aqueous conversion of [TaO(C6H4NO2)(OH)3]⁻ (distorted octahedral, singlet, ligand bound by 1 carboxyl O and 1 ring N) to [Ta(C6H4NO2)(OH)5]⁻ (pentagonal bipyramidal, singlet, ligand bound by 1 carboxyl O and 1 ring N), balanced by liquid water; ligand, in any protonation state: picolinate
functional: r2SCAN-D4/SMD//B3LYP-D4 with no outer waters
remark: not checked against measurements
standard Gibbs free energy change at 25 °C: 20.7 kJ/mol

aqueous conversion of [Fe(C4H4O6)(OH)(H2O)3]⁻ (distorted trigonal bipyramidal, quintet, ligand bound by 1 carboxyl O, protonated at alcohol O ×2) to [Fe(C4H3O6)(H2O)3]⁻ (octahedral, quintet, ligand bound by 1 alcohol O, 1 alcohol OH and 1 carboxyl O, protonated at coordinated alcohol O), balanced by liquid water; ligand, in any protonation state: L-tartrate
functional: ωB97M-V/SMD//B3LYP-D4 with no outer waters
remark: not checked against measurements
standard Gibbs free energy change at 25 °C: -0.2 kJ/mol

aqueous conversion of [WO2(C3H4O3)(OH)(H2O)]⁻ (distorted octahedral, singlet, ligand bound by 1 alcohol O and 1 carboxyl O) to [WO2(C3H4O3)(OH)]⁻ (trigonal bipyramidal, singlet, ligand bound by 1 alcohol O and 1 carboxyl O), balanced by liquid water; ligand, in any protonation state: L-lactate
functional: ωB97M-V/SMD//B3LYP-D4 with no outer waters
remark: not checked against measurements
standard Gibbs free energy change at 25 °C: 2.3 kJ/mol

the aqueous conversion of [Zn(C5H10NO2S)(H2O)3]⁺ (octahedral, singlet, ligand bound by 1 amine N, 1 carboxyl O and 1 thioether S) to [Zn(C5H10NO2S)(H2O)2]⁺ (square pyramidal, singlet, ligand bound by 1 amine N, 1 carboxyl O and 1 thioether S), balanced by liquid water; ligand, in any protonation state: L-methioninate
functional: ωB97M-V/SMD//B3LYP-D4 with no outer waters
remark: not checked against measurements
standard Gibbs free energy change at 25 °C: 5.3 kJ/mol

aqueous conversion of [Sn(C2H8NO)2(OH)2]²⁺ (distorted seesaw, singlet, ligand bound by 2 alcohol OH, protonated at amine N ×2 and coordinated alcohol O ×2) to [Sn(C2H7NO)(C2H8NO)(OH)]²⁺ (seesaw, singlet, ligand bound by 2 alcohol OH and 1 amine N, protonated at amine N and coordinated alcohol O ×2), balanced by liquid water; ligand, in any protonation state: ethanolamine
functional: LC-ωPBE-D3(BJ)/SMD//B3LYP-D4 with no outer waters
remark: not checked against measurements
standard Gibbs free energy change at 25 °C: -1.3 kJ/mol

the aqueous conversion of [In(C10H13N2O8)(H2O)] (capped trigonal prismatic, singlet, ligand bound by 2 amine N and 4 carboxyl O, protonated at carboxyl O) to [In(C10H13N2O8)(H2O)2] (capped octahedral, singlet, ligand bound by 2 amine N and 3 carboxyl O, protonated at carboxyl O), balanced by liquid water; ligand, in any protonation state: ethylenediaminetetraacetate
functional: LC-ωPBE-D3(BJ)/SMD//B3LYP-D4 with no outer waters
remark: not checked against measurements
standard Gibbs free energy change at 25 °C: 21.1 kJ/mol

aqueous conversion of [Mn(C3H4N2)2(H2O)5]²⁺ (pentagonal bipyramidal, sextet, ligand bound by 2 ring N, protonated at ring N ×2) to [Mn(C3H4N2)2(H2O)4]²⁺ (octahedral, sextet, ligand bound by 2 ring N, protonated at ring N ×2), balanced by liquid water; ligand, in any protonation state: pyrazole
functional: PBE0-D3(BJ)/SMD//B3LYP-D4 with no outer waters
remark: not checked against measurements
standard Gibbs free energy change at 25 °C: -24.5 kJ/mol

the aqueous conversion of [Ba(H3SiO4)(H2O)8]⁺ (capped square antiprismatic, singlet, ligand bound by 1 OH, protonated at O ×2 and coordinated O) to [Ba(H3SiO4)(H2O)7]⁺ (dodecahedral, singlet, ligand bound by 1 OH, protonated at O ×2 and coordinated O), balanced by liquid water; ligand, in any protonation state: silicate
functional: r2SCAN-D4/SMD//B3LYP-D4 with no outer waters
remark: not checked against measurements
standard Gibbs free energy change at 25 °C: 7.7 kJ/mol

the aqueous conversion of [Hf(C2H4NO2)(OH)2(H2O)3]⁺ (pentagonal bipyramidal, singlet, ligand bound by 1 amine N and 1 carboxyl O) to [Hf(C2H5NO2)(OH)3(H2O)]⁺ (octahedral, singlet, ligand bound by 2 carboxyl O, protonated at amine N), balanced by liquid water; ligand, in any protonation state: glycinate
functional: ωB97M-V/SMD//B3LYP-D4 with no outer waters
remark: not checked against measurements
standard Gibbs free energy change at 25 °C: 5.8 kJ/mol

aqueous conversion of [WF3(OH)3]²⁻ (octahedral, triplet) to [WOF3(OH)]²⁻ (square pyramidal, singlet), reaction balanced with liquid water
functional: PBE0-D3(BJ)/SMD//B3LYP-D4 with no outer waters
remark: not checked against measurements
standard Gibbs free energy change at 25 °C: 62.0 kJ/mol

aqueous conversion of [Co(SO4)(OH)(H2O)4] (octahedral, singlet, ligand bound by 1 sulfuryl O) to [Co(SO4)(OH)(H2O)3] (octahedral, singlet, ligand bound by 2 sulfuryl O), balanced by liquid water; ligand, in any protonation state: sulfate
functional: LC-ωPBE-D3(BJ)/SMD//B3LYP-D4 with no outer waters
remark: not checked against measurements
standard Gibbs free energy change at 25 °C: 3.1 kJ/mol

aqueous conversion of [Ta(C9H6NO)(OH)4] (distorted octahedral, singlet, ligand bound by 1 phenolic O and 1 ring N) to [TaO(C9H6NO)(OH)2] (square pyramidal, singlet, ligand bound by 1 phenolic O and 1 ring N), balanced by liquid water; ligand, in any protonation state: 8-hydroxyquinolinate
functional: r2SCAN-D4/SMD//B3LYP-D4 with no outer waters
remark: not checked against measurements
standard Gibbs free energy change at 25 °C: 23.5 kJ/mol

aqueous conversion of [Ti(C2H3O3)(OH)(H2O)4]²⁺ (octahedral, singlet, ligand bound by 1 alcohol O, protonated at carboxyl O) to [Ti(C2H3O3)(OH)(H2O)3]²⁺ (octahedral, singlet, ligand bound by 1 alcohol O and 1 carboxyl O, protonated at carboxyl O), balanced by liquid water; ligand, in any protonation state: glycolate
functional: ωB97M-V/SMD//B3LYP-D4 with no outer waters
remark: not checked against measurements
standard Gibbs free energy change at 25 °C: -1.3 kJ/mol

aqueous conversion of [Co(C2H2N3)(C2H3N3)(H2O)4]⁺ (octahedral, quartet, ligand bound by 2 ring N, protonated at ring N) to [Co(C2H2N3)(C2H3N3)(H2O)3]⁺ (trigonal bipyramidal, quartet, ligand bound by 2 ring N, protonated at ring N), balanced by liquid water; ligand, in any protonation state: 1,2,4-triazole
functional: r2SCAN-D4/SMD//B3LYP-D4 with no outer waters
remark: not checked against measurements
standard Gibbs free energy change at 25 °C: 10.6 kJ/mol

aqueous conversion of [Zr(C2H4NO2)(C2H5NO2)(OH)(H2O)3]²⁺ (pentagonal bipyramidal, singlet, ligand bound by 1 amine N and 2 carboxyl O, protonated at amine N) to [Zr(C2H5NO2)2(OH)2(H2O)3]²⁺ (pentagonal bipyramidal, singlet, ligand bound by 2 carboxyl O, protonated at amine N ×2), balanced by liquid water; ligand, in any protonation state: glycinate
functional: PBE0-D3(BJ)/SMD//B3LYP-D4 with no outer waters
remark: not checked against measurements
standard Gibbs free energy change at 25 °C: 28.8 kJ/mol

aqueous conversion of [Bi(C4H3O6)(H2O)3] (octahedral, singlet, ligand bound by 1 alcohol O and 2 carboxyl O, protonated at alcohol O) to [Bi(C4H3O6)(H2O)5] (dodecahedral, singlet, ligand bound by 1 alcohol O and 2 carboxyl O, protonated at alcohol O), balanced by liquid water; ligand, in any protonation state: L-tartrate
functional: ωB97M-V/SMD//B3LYP-D4 with 12 explicit outer waters and a learned potential's vibrations
remark: not checked against measurements; unsure by about 10 kJ/mol
standard Gibbs free energy change at 25 °C: 8.0 kJ/mol

aqueous conversion of [MoO(C6H5O7)(H2O)2] (distorted octahedral, doublet, ligand bound by 1 alcohol O and 2 carboxyl O, protonated at carboxyl O) to [MoO(C6H6O7)(OH)(H2O)] (octahedral, doublet, ligand bound by 1 alcohol OH and 2 carboxyl O, protonated at carboxyl O and coordinated alcohol O), balanced by liquid water; ligand, in any protonation state: citrate
functional: r2SCAN-D4/SMD//B3LYP-D4 with no outer waters
remark: not checked against measurements
standard Gibbs free energy change at 25 °C: -0.2 kJ/mol

aqueous conversion of [MoO(C6H4O2)(OH)(H2O)] (distorted trigonal bipyramidal, doublet, ligand bound by 2 phenolic O) to [MoO(C6H4O2)(OH)(H2O)2] (octahedral, doublet, ligand bound by 2 phenolic O), balanced by liquid water; ligand, in any protonation state: catecholate
functional: r2SCAN-D4/SMD//B3LYP-D4 with no outer waters
remark: not checked against measurements
standard Gibbs free energy change at 25 °C: 3.1 kJ/mol

aqueous conversion of [Mg(H3SiO4)(OH)(H2O)4] (octahedral, singlet, ligand bound by 1 O, protonated at O ×3) to [Mg(H3SiO4)(OH)(H2O)3] (trigonal bipyramidal, singlet, ligand bound by 1 O, protonated at O ×3), balanced by liquid water; ligand, in any protonation state: silicate
functional: ωB97M-V/SMD//B3LYP-D4 with no outer waters
remark: not checked against measurements
standard Gibbs free energy change at 25 °C: 1.4 kJ/mol

aqueous conversion of [Ru(C10H13N2O8)(H2O)] (octahedral, doublet, ligand bound by 2 amine N and 3 carboxyl O, protonated at carboxyl O) to [Ru(C10H13N2O8)] (octahedral, doublet, ligand bound by 2 amine N and 4 carboxyl O, protonated at carboxyl O), balanced by liquid water; ligand, in any protonation state: ethylenediaminetetraacetate
functional: ωB97M-V/SMD//B3LYP-D4 with no outer waters
remark: not checked against measurements
standard Gibbs free energy change at 25 °C: 11.0 kJ/mol

the aqueous conversion of [TaO(H2SiO4)(OH)3(H2O)]²⁻ (distorted octahedral, singlet, ligand bound by 1 O, protonated at O ×2) to [TaO(H2SiO4)(OH)3]²⁻ (octahedral, singlet, ligand bound by 2 O, protonated at O ×2), balanced by liquid water; ligand, in any protonation state: silicate
functional: PBE0-D3(BJ)/SMD//B3LYP-D4 with no outer waters
remark: not checked against measurements
standard Gibbs free energy change at 25 °C: 5.5 kJ/mol

aqueous conversion of [HfCl3(H2O)4]⁺ (pentagonal bipyramidal, singlet) to [HfCl3(H2O)5]⁺ (dodecahedral, singlet), reaction balanced with liquid water
functional: r2SCAN-D4/SMD//B3LYP-D4 with no outer waters
remark: not checked against measurements
standard Gibbs free energy change at 25 °C: 16.7 kJ/mol

aqueous conversion of [Cd(C2H8N2)(OH)(H2O)2]⁺ (distorted trigonal bipyramidal, singlet, ligand bound by 2 amine N) to [Cd(C2H8N2)(OH)]⁺ (trigonal planar, singlet, ligand bound by 2 amine N), balanced by liquid water; ligand, in any protonation state: ethylenediamine
functional: r2SCAN-D4/SMD//B3LYP-D4 with no outer waters
remark: not checked against measurements
standard Gibbs free energy change at 25 °C: 16.6 kJ/mol

the aqueous conversion of [WO2(C6H5O3)(OH)2]⁻ (distorted octahedral, singlet, ligand bound by 1 carbonyl O and 1 phenolic O) to [WO3(C6H5O3)]⁻ (trigonal bipyramidal, singlet, ligand bound by 1 carbonyl O and 1 phenolic O), balanced by liquid water; ligand, in any protonation state: maltolate
functional: PBE0-D3(BJ)/SMD//B3LYP-D4 with no outer waters
remark: not checked against measurements
standard Gibbs free energy change at 25 °C: -0.5 kJ/mol